{"formula": "ZrB2", "sg": "P6/mmm, #191", "case": "vacancy-mediated Re diffusion, on Zr's site, paired with a vacancy of Zr", "xc": "r²SCAN", "Bader charge on Re at the saddle point [e]": 0.38, "local magnetic moment on Re in the transition state [Bohr magnetons]": 1.62, "V_rel (saddle point) [Å³]": 0.4, "shortest Re-B interatomic distance at the saddle point [Å]": 2.15, "shortest Re-Zr interatomic distance at the saddle point [Å]": 2.74}
{"formula": "amorphous Al2O3 bearing 7.2 OH groups per square nanometer", "case": "Ta atom (bonded to 4 N, and to O of the surface) of intact adsorbed Ta(NtBu)(NEt2)3, coverage 0.45 per nm²", "xc": "r2SCAN+rVV10", "remark": "one small patch, and a learned potential made the glass; the surface is metastable, as it has a lower form; at best metastable, as a reacted form is lower", "min. Ta-N bond distance [Å]": 1.84, "d_max(Ta–N) [Å]": 2.04, "interatomic distance of the Ta-O bond (adsorbate to substrate) [Å]": 2.31, "z − z(top heavy atom of the adsorbate-free surface) [Å]": 2.1}
{"formula": "hydrogen interstitial close to the amorphous ZrO2/amorphous Al2O3 interface", "case": "4.2 Å into the amorphous ZrO2 from interface 2, bonded to 1 O at charge +1, bonded to 2 Zr at charge -2", "xc": "TASK", "remark": "one site in one model; shallow levels aren't counted", "stable charge state at the VBM of amorphous ZrO2 [e]": 1, "q at EF = E_CBM of amorphous ZrO2 [e]": -2}
{"formula": "wurtzite ZnO", "sg": "P6_3mc, #186", "case": "Ag–Ga complex (AgZn–GaZn), charge 0", "xc": "r²SCAN", "atoms-in-molecules (AIM) charge of one oxygen atom 3.7 Å from the defect's center [e]": -1.23, "atoms-in-molecules (AIM) charge of one zinc atom 4.2 Å from the defect's center [e]": 1.27, "q_Bader(Zn) averaged over 5 atoms 4.3 Å from the defect center [e]": 1.27, "atoms-in-molecules (AIM) charge of one zinc atom 4.8 Å from the defect's center [e]": 1.27}
{"formula": "Ru(0001), with a quarter layer of O in hcp hollows (2×2)", "case": "surface Ru atom (bonded to H and 9 Ru, and to Si of the adsorbate; 1.2 Å below the adsorbate-free surface's top heavy atom) beside intact adsorbed SiH2(NEt2)2, coverage 0.57 per nm²", "xc": "r2SCAN on r2SCAN+rVV10 geometries", "remark": "partly dissociated, with a bond stretched by over 18%; at best metastable, as a reacted form is lower; a bond of the surface opens", "ground-state Bader charge of Ru [e]": -0.24, "Bader atomic charge q(Ru) in the core-hole final state, hole charge counted [e]": -0.51}
{"formula": "the reaction Rh(CH2CHCH2)(CO)2* → Rh(CO)2* + CH2CHCH2* on Si-terminated MnP-type RhSi(011) (axes b < a < c) precovered with 20.2 Rh per nm²", "case": "1.58 nm² cell", "xc": "optB88-vdW//rev-vdW-DF2", "remark": "the same calculation in rev-vdW-DF2 missed its lab check on clean surfaces' barriers; the surface itself rearranges", "energy of the activated complex relative to the reactant in the gas phase [eV]": -4.31, "difference in gas-referenced transition-state energy between the covered and clean surfaces (covered − clean) [eV]": -1.63}
{"formula": "cubic BAs", "sg": "F-43m, #216", "case": "substitutional vanadium on the B site", "xc": "r²SCAN", "QTAIM charge of the V atom with the defect in the 0 charge state [e]": 1.08, "QTAIM charge of the V atom with the defect in the -1 charge state [e]": 1.04}
{"formula": "the reaction HCHO* → CH2* + O* on Ir(111) precovered with 1.9 (EtCp) per nm²", "case": "1.61 nm² cell", "xc": "optB88-vdW//rev-vdW-DF2", "remark": "the same calculation in rev-vdW-DF2 missed its lab check on clean surfaces' barriers; any barrier to entering the layer is left out", "energy of the activated complex relative to the reactant in the gas phase [eV]": -0.04}
{"formula": "ordered In0.5Al0.5P", "sg": "P-4m2, #115", "case": "substitutional Si on the P site (SiP)", "xc": "G₀W₀@r2SCAN + r2SCAN relaxation energies", "remark": "not converged with the cell's size; not checked against measurements", "acceptor ionization energy (−/0) [eV]": 0.75}
{"formula": "Au(111) (clean surface)", "case": "ordered monolayer of the alcohol C12H26O (R-OH → RO* + ½ H2, R = dodecyl), 5.49 molecules per nm², 2 per cell", "xc": "rev-vdW-DF2", "remark": "this kind of calculation missed its lab check; without the herringbone reconstruction", "adlayer thickness from the outermost atom of the uncoated surface to that of the adsorbates, disregarding hydrogen [Å]": 15.7}
{"formula": "short-circuited VN(111)/wz-ZnO(0001)/VN(111) heterostructure with each electrode terminated by its N plane", "case": "8 cation planes thick, rock-salt VN strained to fit the film, abrupt single-domain model", "xc": "LDA on r2SCAN+rVV10 geometries", "remark": "the same calculation in HSE06 missed its lab check; an electrode reconstructed; a band edge is near the Fermi level in r2SCAN+rVV10, so carriers may spill into the film", "φBn at the interface where P points from the electrode into the film [eV]": 0.70, "electron barrier height for polarization directed toward the interface [eV]": 0.00, "p-type Schottky barrier with polarisation pointing away from the interface [eV]": 0.06, "hole barrier height for polarization directed toward the interface [eV]": 0.76}
{"formula": "reaction TiCpCl3* → Ti(cyclo[CCHCHCHCH])Cl3* + H* on Al-terminated γ-TiAl(110) precovered with 17.5 Al per nm²", "case": "1.37 nm² cell", "xc": "r2SCAN+rVV10//rev-vdW-DF2", "remark": "the same calculation in rev-vdW-DF2 missed its lab check on clean surfaces' barriers; the energy of spin polarization is rev-vdW-DF2's; an adsorbed state may be short-lived; the barrier may be too low, as DFT didn't follow the whole path; the saddle is mainly another motion than the bond's breaking; the slab's lower magnetic state isn't used", "activation energy from the adsorbed reactant [eV]": 1.31}
{"formula": "free-standing (010) slab of polar orthorhombic (Pca21) HfO2 with 6 cation layers", "case": "polar axis c, 2×1 cell, bare, doped with 2 Y for Hf and 1 O vacancy per 53 Å² cell, dopants in the outermost cation layer at the face with the higher vacuum level before doping", "xc": "PBEsol on r2SCAN+rVV10 geometries", "remark": "not checked against measurements", "solution energy relative to bixbyite Y2O3 and monoclinic HfO2 [eV per Y]": -0.157, "doping-induced change in the work function difference between faces (initially higher vacuum-level face minus initially lower) [eV]": -1.66}
{"formula": "gas-phase reactant complex of ZnCl2 + CH3CH(CH3)OH -> Zn(CH3CH(CH3)O)Cl + HCl (protolysis)", "case": "singlet", "xc": "ωB97X-D3(BJ)", "r(H–Cl) for the bond made in the reaction [Å]": 3.08, "bond order (Mayer) of the H–Cl bond formed on going from reactants to products": 0.00}
{"formula": "SiH2I2(a) → SiH2I(a) + I(a) on Si-terminated NbSi2(10-12) predosed to a coverage of 6.5 Br atoms/nm²", "case": "1.53 nm² cell", "xc": "harmonic transition-state theory on optB88-vdW//rev-vdW-DF2", "remark": "the same calculation in rev-vdW-DF2 missed its lab check on clean surfaces' barriers; the surface itself rearranges; the layer rearranges into a higher form than its reference, and a lower one may exist; the barrier may be too low, as DFT didn't follow the whole path", "200 °C forward rate constant, log10(k/s⁻¹)": -5.7, "300 °C forward rate constant, log10(k/s⁻¹)": -2.6, "400 °C forward rate constant, log10(k/s⁻¹)": -0.5, "log10 of the reverse rate constant in s⁻¹ at 300 °C, per site at unit coverages": 0.6, "log10 γ (reaction probability per gas-phase collision with the surface, no blocking by the layer, 300 °C)": -14.7}
{"formula": "amorphous Ga-Zn oxide (Ga:Zn = 1:2)", "case": "O atom (bonded to 1 Ga and 2 Zn; to 2 Ga and 1 Zn without the defect; 3.60 Å from the defect) at interstitial H (charge -1; as a hydroxyl; nearest metals Ga at 2.3 Å, Ga at 2.5 Å, Ga at 2.5 Å, Zn at 3.0 Å and Zn at 3.5 Å)", "xc": "HSE06 on r2SCAN geometries", "remark": "such values missed their lab check; a learned potential made the glass; metals trap two of the electrons, and in HSE06 such forms are almost never as stable as charge +1", "C_Q (e²qQ/h) of ¹⁷O [MHz]": 3.60}
{"formula": "Al3Nb", "sg": "I4/mmm, #139", "case": "D022 structure, in tension along [111], other stresses relaxed", "xc": "r²SCAN", "remark": "past the first instability in r2SCAN", "ε_trans (⊥ load, ⊥ [1-10]) at ε_axial = +30% [%]": -6.8}
{"formula": "polar orthorhombic Hf0.75Zr0.25O2 (space group 29) with cation-site Ga at 12.5% and compensating O vacancies on 3.12% of the O sublattice", "case": "stress-free, one quasi-random Hf21Zr7Ga4O62 cell, uniform polarization reversal with the polar and spacer layers swapping roles", "xc": "r2SCAN+rVV10", "remark": "not checked against measurements", "energy barrier to polarisation reversal, ΔEb [meV per formula unit]": 62.5, "ΔE between final and initial polarization states, E_final − E_initial, with dopants kept on their original sites [meV per formula unit]": 49.6, "Ps = ΔP/2 along the c axis [μC cm⁻²]": 40.5}
{"formula": "β-Si3N4(0001) with surface densities of 6.0 nm⁻² for NH2 and 6.0 nm⁻² for NH", "case": "band of the skeletal bend at Si bonded to C, N and two O (mixed with the skeletal bend at CH bonded to two C; the 3rd highest in wavenumber of 3 such; one mode per cell) at the reacting site after the step N-H* + SiPh(OMe)3 → N-SiPh(OMe)2* + MeOH, 1.5 nm² cell", "xc": "r2SCAN+rVV10", "remark": "not checked against measurements; the product may have lower forms; less sure, as it couples to atoms that were held", "out-of-plane IR intensity per cell [km/mol]": 10}
{"formula": "aqueous oxidation of the Si-Si bond of SiH2(NH2)-SiH3 (a cluster model of silicon-rich nitride) by H2O2", "case": "3 further explicit waters, etchant at 1 mol/L, multistep oxidation", "xc": "ωB97M-V/SMD//B3LYP-D4", "remark": "this method missed its lab check; probably too high, as this functional overestimates saddles with a long O-O bond", "Gibbs energy of the third transition state relative to the separated reactants (2 Si-O bonds form, Si-Si breaks and O-O breaks, 25 °C) [kJ/mol]": 49.3}
{"formula": "amorphous Nb2O5 network", "case": "reaction Nb-O + CH3OH → Nb-OCH3 + H-O of one molecule with one Nb-O bond, at one 1.83 Å bond picked as typical, with the attacked Nb bonded to 5 O, and the leaving O to 2 Nb at an angle of 136° to the bond", "xc": "PBE0-D3(BJ) on r2SCAN+rVV10 geometries", "remark": "barely checked against measurements; a learned potential made the glass; other bonds change too; probably about 0.2 eV too low, to judge by coupled cluster on molecules; the search is unsure in glasses with a metal; includes the molecule's move from another atom, where it may react more easily; the attacked bond doesn't fully break; the search may have missed a lower form", "barrier height from the molecule's lowest-energy configuration adjacent to the bond [eV]": 0.94}
{"formula": "MgZn7Se8", "sg": "F-43m", "case": "Hf on Mg's site, an ordered alloy", "xc": "r2SCAN with HSE06 band edges + a polaron self-interaction correction", "remark": "such peaks were too low in GaN", "free-to-bound emission peak (radiative hole capture, initial q = +1) [eV]": 1.53}
{"formula": "AlN(10-10) with 1 ML NH2 atop surface Al and 1 ML H atop surface N (one per site)", "case": "band of the torsion of NH2 bonded to Al (mixed with the wag of NH2 bonded to Al; rock of NH2 bonded to Al; one mode per cell) at the reacting site before the step N-H* + HfCl4 → N-HfCl3* + HCl, 0.9 nm² cell", "xc": "HSE06-D3(BJ)", "remark": "not checked against measurements; this method's intensities are noisy here, and weak ones by twofold or more; less sure, as it couples to atoms that were held", "out-of-plane IR intensity per cell [km/mol]": 19}
{"formula": "the reactant complex of the gas-phase protolysis WBr5 + (CH3)2NNH2 → W(CH3N(CH3)NH)Br4 + HBr", "case": "doublet", "xc": "PW6B95-D3(BJ)//ωB97X-D3(BJ)", "remark": "not checked against measurements; strong spin-orbit coupling is left out", "enthalpy change from the free reactants at 298 K [kJ mol⁻¹]": -109.3}
{"formula": "In replacing P near the interface of Al2O3 on In-terminated InP(001)", "case": "7.8 Å into the InP from interface 2, the lower cation-terminated (001) face of InP against Al2O3, at a site bonded to 4 In", "xc": "HSE06", "remark": "one site in one model; includes a wider rearrangement of the stack; its depth differs with its charge; this method missed its lab check", "ε(+4/+2) − E_VBM, InP [eV]": 0.18, "depth of the (+4/+2) level below the InP conduction band minimum [eV]": 1.14, "+4/+2 CTL referenced to the VBM of amorphous Al2O3 [eV]": 1.42, "trap level (+4/+2) below EC of a-Al2O3 [eV]": 4.02}
{"formula": "wurtzite ZnO with S on 4.17% of the anion sites", "case": "stress-free, Zn48O46S2 cell, uniform polarization reversal through the layered hexagonal structure", "xc": "r2SCAN+rVV10", "average displacement of the anions with respect to the cations [Å]": 1.263, "average dynamical charge per anion along the switching path [e]": -1.99}
{"formula": "initially bare Co(0001), after adsorbing 9.5 H per nm²", "case": "0.63 nm² cell", "xc": "r2SCAN+rVV10", "remark": "from a provisional projection", "mean ICOHP of the intact Co–Co back bonds before modification, for surface Co bonded to 2 H of the added atoms [eV]": -1.26, "final-state average ICOHP of the unbroken back bonds to Co of surface Co atoms having 2 added H neighbours [eV]": -1.11}
{"formula": "amorphous InGaZnO_x (In/Ga/Zn molar ratio 3/1/1)", "case": "O atom (bonded to 3 In and 1 Zn; 3.13 Å from the defect) at an O vacancy with one H 2.9 Å away (charge -1; as H on metal; the missing O was bonded to 2 In, 1 Ga and 1 Zn; the metals nearest to the vacant site are In at 1.4 Å, Ga at 1.7 Å, In at 2.5 Å, Zn at 2.5 Å and In at 3.6 Å)", "xc": "LAK on r2SCAN geometries", "remark": "such values missed their lab check; a learned potential made the glass; metals trap two of the electrons, and in HSE06 such forms are almost never as stable as charge +1", "C_Q (e²qQ/h) of ¹⁷O [MHz]": 2.37}
{"formula": "a single C adatom on Zn(0001)", "xc": "PBEsol", "remark": "not checked against measurements; the adatom is partly embedded, or the surface buckles under it", "adatom adsorption energy E_ads (gas-phase atom as zero, negative if bound) [eV]": -5.000}
{"formula": "amorphous In-Ga oxide (In:Ga = 3:1)", "case": "In atom (bonded to 6 O; 3.18 Å from the defect) at interstitial H (charge -1; as a hydroxyl; nearest metals In at 2.5 Å, In at 2.5 Å, In at 2.6 Å, In at 2.8 Å and In at 3.2 Å)", "xc": "HSE06 on r2SCAN geometries", "remark": "such values missed their lab check, which had only other elements; a learned potential made the glass; metals trap two of the electrons, and in HSE06 such forms are almost never as stable as charge +1; includes a lasting rearrangement of the glass", "C_Q(¹¹⁵In) [MHz]": 212}
{"formula": "OH-terminated m-ZrO2(-111) (4.5 bridging OH nm⁻²)", "case": "Cl atom (bonded to Zr of the surface; one of 2 alike) of reacted PCl3 (split into ClP (on O) and 2 × Cl (on Zr)), coverage 0.75 per nm²", "xc": "r2SCAN+rVV10", "remark": "other products may be lower", "interatomic distance of the Cl-Zr bond (adsorbate to substrate) [Å]": 2.62, "z − z(top heavy atom of the adsorbate-free surface) [Å]": 1.0}
{"formula": "hexagonal La2O3", "case": "Si–vacancy complex (SiLa–VO), charge +1, at a 4-fold site of O, C1 but nearly Cs symmetry, local vibrational mode: the highest of 3", "xc": "RPBE at r2SCAN's lattice", "remark": "its lab check passed, but had no case like this", "harmonic wavenumber [cm⁻¹]": 656}